Computed values

formula	space group	case	method	surface energy [J/m2]
NbO<sub>4</sub>V	Imm2	(1 0 0)-oriented surface, 5.9 Å thin film	GGA-PBEsol	0.50